Relaxed structures from a DFT study of these cases:
- a 2-atom Re cluster on bare GaAs(110)
- a single Re adatom on bare GaAs(110)
- a 3-atom Re cluster on bare GaAs(110)
- a 4-atom Re cluster on bare GaAs(110)
- a 5-atom Re cluster on bare GaAs(110)
- a 6-atom Re cluster on bare GaAs(110)

They can include metastable forms and reference structures, such as a clean host or a free molecule. Learned potentials proposed many of the starting structures, and made any amorphous part.

A slab (As30Ga30Re6), relaxed in rev-vdW-DF2 with the first 24 atoms held:
66
Lattice="11.9803 0 0 0 11.2952 0 0 0 27" pbc="T T F"
As 1.997 1.584 2
As 5.99 1.584 2
As 9.984 1.584 2
As 1.997 7.231 2
As 5.99 7.231 2
As 9.984 7.231 2
Ga 0 0.396 2.671
Ga 3.993 0.396 2.671
Ga 7.987 0.396 2.671
Ga 0 6.044 2.671
Ga 3.993 6.044 2.671
Ga 7.987 6.044 2.671
Ga 1.997 2.787 4.159
Ga 5.99 2.787 4.159
Ga 9.984 2.787 4.159
As 0 4.21 4.238
As 3.993 4.21 4.238
As 7.987 4.21 4.238
Ga 1.997 8.434 4.159
Ga 5.99 8.434 4.159
Ga 9.984 8.434 4.159
As 0 9.858 4.238
As 3.993 9.858 4.238
As 7.987 9.858 4.238
As 9.985 1.276 6.104
Ga 0.005 5.706 6.224
Ga 7.979 5.71 6.219
As 2.015 1.453 6.314
As 5.972 1.453 6.315
Ga 3.992 5.583 6.292
As 2.05 7.094 6.282
As 5.934 7.095 6.279
As 9.984 7.121 6.278
Ga 0.088 11.224 6.331
Ga 7.901 11.225 6.331
Ga 3.994 11.242 6.367
Ga 9.98 2.857 7.883
As 8.01 4.319 8.248
As 3.991 4.195 8.342
As 11.953 4.316 8.259
Ga 1.933 2.777 8.448
Ga 6.052 2.781 8.448
Ga 2.084 8.375 8.433
Ga 5.904 8.374 8.431
Ga 9.987 8.411 8.427
As 0.081 9.789 8.371
As 7.91 9.784 8.366
As 3.996 10.017 8.546
As 9.986 0.875 9.612
Ga 3.993 6.006 10
Ga 0.073 5.739 10.306
Ga 7.921 5.751 10.287
Ga 4.001 0.694 10.402
Re 9.989 3.409 10.471
Ga 0.277 10.811 10.65
As 2.008 7.243 10.671
As 5.98 7.243 10.668
Ga 7.735 10.786 10.654
As 1.786 1.897 10.773
As 6.21 1.911 10.779
As 9.985 7.337 10.76
Re 8.762 1.524 11.685
Re 11.192 1.518 11.698
Re 8.083 3.834 12.003
Re 11.873 3.826 12.026
Re 9.98 5.296 12.208

A slab (As30Ga30Re6), relaxed in PBEsol with the first 24 atoms held:
66
Lattice="11.9803 0 0 0 11.2952 0 0 0 27" pbc="T T F"
As 1.997 1.584 2
As 5.99 1.584 2
As 9.984 1.584 2
As 1.997 7.231 2
As 5.99 7.231 2
As 9.984 7.231 2
Ga 0 0.396 2.671
Ga 3.993 0.396 2.671
Ga 7.987 0.396 2.671
Ga 0 6.044 2.671
Ga 3.993 6.044 2.671
Ga 7.987 6.044 2.671
Ga 1.997 2.787 4.159
Ga 5.99 2.787 4.159
Ga 9.984 2.787 4.159
As 0 4.21 4.238
As 3.993 4.21 4.238
As 7.987 4.21 4.238
Ga 1.997 8.434 4.159
Ga 5.99 8.434 4.159
Ga 9.984 8.434 4.159
As 0 9.858 4.238
As 3.993 9.858 4.238
As 7.987 9.858 4.238
Ga 3.98 5.872 6.025
Ga 11.883 5.785 6.094
As 2.032 1.374 6.161
As 1.927 7.138 6.235
As 6.074 7.096 6.246
As 9.885 7.141 6.249
Ga 0 11.272 6.244
As 6.001 1.377 6.29
As 9.978 1.39 6.257
Ga 7.989 5.551 6.295
Ga 7.996 11.192 6.345
Ga 4.033 11.18 6.373
Ga 1.905 3.127 7.851
As 11.894 4.437 8.047
As 4.207 4.457 7.968
As 0.025 9.751 8.215
Ga 10.11 2.792 8.289
As 8.007 4.109 8.347
Ga 5.924 2.724 8.365
Ga 2.046 8.276 8.436
Ga 6.145 8.332 8.402
Ga 9.924 8.405 8.401
As 4.082 9.658 8.4
As 8.015 9.961 8.475
As 2.532 0.882 9.393
Ga 0.061 0.367 9.641
Ga 8.204 5.975 9.905
Re 3.424 3.183 9.964
Ga 0.127 5.625 10.188
Ga 4.293 5.726 10.213
As 10.203 7.157 10.531
As 10.618 1.977 10.643
As 6.212 7.147 10.591
Ga 8.152 0.254 10.725
As 2.366 7.266 10.7
As 5.659 1.945 10.85
Ga 3.828 10.248 10.874
Re 1.201 2.518 11.028
Re 2.176 4.751 11.466
Re 3.336 1.368 11.766
Re 4.324 3.603 12.27
Re 2.204 3.003 13.196

A slab (As30Ga30Re6), relaxed in rev-vdW-DF2 with the first 24 atoms held:
66
Lattice="11.9803 0 0 0 11.2952 0 0 0 27" pbc="T T F"
As 1.997 1.584 2
As 5.99 1.584 2
As 9.984 1.584 2
As 1.997 7.231 2
As 5.99 7.231 2
As 9.984 7.231 2
Ga 0 0.396 2.671
Ga 3.993 0.396 2.671
Ga 7.987 0.396 2.671
Ga 0 6.044 2.671
Ga 3.993 6.044 2.671
Ga 7.987 6.044 2.671
Ga 1.997 2.787 4.159
Ga 5.99 2.787 4.159
Ga 9.984 2.787 4.159
As 0 4.21 4.238
As 3.993 4.21 4.238
As 7.987 4.21 4.238
Ga 1.997 8.434 4.159
Ga 5.99 8.434 4.159
Ga 9.984 8.434 4.159
As 0 9.858 4.238
As 3.993 9.858 4.238
As 7.987 9.858 4.238
Ga 3.971 5.846 6.076
As 2.042 1.376 6.188
Ga 11.879 5.757 6.153
As 5.995 1.391 6.342
As 9.976 1.401 6.298
Ga 7.978 5.537 6.336
As 1.921 7.142 6.275
As 6.063 7.101 6.287
As 9.883 7.139 6.288
Ga 11.979 11.265 6.285
Ga 4.041 11.162 6.41
Ga 7.994 11.187 6.391
Ga 1.939 3.115 7.918
As 11.907 4.424 8.141
As 4.203 4.492 8.098
As 0.025 9.75 8.283
Ga 10.103 2.772 8.382
As 8.002 4.112 8.429
Ga 5.912 2.703 8.48
Ga 2.07 8.271 8.511
Ga 6.144 8.336 8.476
Ga 9.915 8.398 8.471
As 4.088 9.687 8.493
As 8.012 9.983 8.552
As 2.484 0.899 9.527
Ga 0.004 0.34 9.789
Ga 8.196 5.961 10.05
Re 3.393 3.215 10.123
Ga 0.095 5.609 10.326
Ga 4.268 5.781 10.368
As 6.215 7.188 10.724
As 10.192 7.19 10.66
As 10.554 1.972 10.789
As 2.309 7.324 10.855
Ga 8.117 0.026 11.017
As 5.658 1.944 10.994
Ga 3.781 10.174 11.053
Re 1.165 2.528 11.2
Re 2.158 4.763 11.642
Re 3.312 1.364 11.91
Re 4.319 3.593 12.45
Re 2.183 2.994 13.376
